First-principles data

1. monoclinic NbLiO₃ in No. 12: revPBE (remark: doubtful) electron effective mass m* 4.98 m_0
2. monoclinic Mg₄SeSTe₂ in No. 6: rSCAN electron effective mass m* 0.23 m_0